First-principles data

When the complex formed by antisite carbon on the silicon sublattice and an arsenic-for-silicon substitution (CSi–AsSi) in 4H-CSi (4H polytype, +1 charge state, C1 symmetry) is calculated with HSE06 at r2SCAN's lattice (remark: the defect has a further local mode, which wasn't calculated), the average distance between the defect C atom and 4 neighboring C atoms is 1.664 Å.